According to r2SCAN, Sc5O7 (10-1) in C2/m has a workfunction of 2.2 eV.
According to phonons alone in PBEsol, with the spins held in order, at 300 K, Fe3Pd8 in C2/m has an electronic mean free path ℓ (300 K, phonon scattering only) of 56.0 nm and a resistivity due to electron-phonon scattering at 300 K of 4.22 micro-ohm cm.
At the PBEsol+DMFT at 600 K with no U on the anions, paramagnetic, at long wavelengths level, SrFeP2O7 in P2_1/c shows a zero-frequency electronic refractive index n(0) within DMFT of 1.71.
According to r2SCAN, antiperovskite Ti3InC in Pm-3m has a lowest principal value of ρ_e-ph at 300 K from the r2SCAN functional of 43.12 micro-ohm cm.
At the r2SCAN level, TaNb2VTe8 in P-1 shows a formation energy from the elements of -0.5 eV per atom.
According to r2SCAN, CsCuO in Cmcm has a high-frequency dielectric constant of 3.81, a frequency of the softest optical mode at the Brillouin-zone center of 38 cm-1, a highest Γ-point phonon frequency including LO–TO splitting of 646 cm-1, a lowest IR-active phonon frequency of 38 cm-1 and a static birefringence of 1.687.
According to r2SCAN, the (0001) facet of fluorcaphite (SrCa4(PO4)3F) (remark: may be polar) has a surface formation energy of 1.5 J/m^2.
According to Boltzmann equation in r2SCAN+rVV10, with P's mass set to 74.9, CaAs2P in P-1 (temperature: 300, mass of: P, mass: 74.9) has an average frequency-normalised phonon broadening at 300 K from Boltzmann transport in r2SCAN with a modified mass for one element of 1.53 %, a wave-like tunneling fraction of the lattice thermal conductivity at 300 K from the Boltzmann transport equation in r2SCAN with the mass of one element altered of 3.02 %, a Γ_4ph/Γ_total of heat-carrying phonons at 300 K (r2SCAN, BTE, mass of one element changed) of 7.9 % and a κ-weighted median phonon MFP at 300 K with mass substitution on one element (Boltzmann transport, r2SCAN meta-GGA) of 19.3 nm.
According to r2SCAN, from the Fermi surface, Ba2MgSn6 in P-3m1 has an average Drude plasma frequency of 4.45 eV.
According to r2SCAN, Fe7Si in Fm-3m has a net magnetic moment μ of 2.3 μB per atom.
According to r2SCAN, AgZn2GaS4 in I-42m has an a-axis lattice thermal conductivity at 300 K (r2SCAN, phonon BTE) of 5.08 W m-1 K-1, a r2SCAN lattice thermal conductivity κ_L in the b direction at 300 K from the phonon Boltzmann equation of 5.08 W m-1 K-1, a lattice thermal conductivity κ_L in the c direction at 300 K from the phonon BTE with the r2SCAN functional of 4.34 W m-1 K-1, a κ-weighted median phonon MFP (r2SCAN, BTE, 300 K) of 99.7 nm, a r2SCAN-BTE orientationally averaged lattice thermal conductivity at 300 K in the isotopically pure limit of 4.90 W m-1 K-1 and a four-phonon contribution to the total scattering rate of heat-carrying phonons at 300 K (BTE, r2SCAN) of 24.0 %.
At the r2SCANh level, zinc tantalate in Pbcn shows a computed band-gap energy of 4.4 eV. Experimentally, it has a band gap of 4.36 eV.
According to r2SCAN+rVV10 with independent particles and HSE06's gap, where absorption reaches 1 per μm, Cs2Mg3Te4 in Ibam (remark: 0.40 eV above the gap) has a photon energy at α = 1 × 10⁴ cm⁻¹ of 3.80 eV.
At the r2SCAN+U level, FeIn(BO3)2 in R-3 shows a largest site-resolved magnetic moment of 4.08 Bohr magnetons, a magnetisation μ_0M of 0.00 T and an energy advantage of parallel spin alignment over the best alternative arrangement of -7 meV per magnetic atom.
According to r2SCAN, Ti6N in P-31m has a 300 K resistivity of 8-nm-wide square nanowires from r2SCAN, corrected for spin-orbit interaction where applicable of 87.1 micro-ohm cm, a r2SCAN Drude scattering time τ of electrons at 300 K, including any SOC correction of 10.1 fs, an electron-phonon resistivity at 77 K in the Ziman approximation of 9.75 micro-ohm cm, a ħω_p (r2SCAN, incl. any SOC correction) of 2.25 eV, a temperature coefficient of the phonon-limited resistivity at 300 K (r2SCAN, with any spin-orbit correction) of 0.392 % per K and a resistivity anisotropy ρ_max/ρ_min (r2SCAN, with any spin-orbit correction) of 1.67.
At the DD-r2SCANH with spin-orbit coupling level, BaGeTeO6 in P312 shows a lowest direct band-to-band transition energy minus band gap in DD-r2SCANH of 0.15 eV.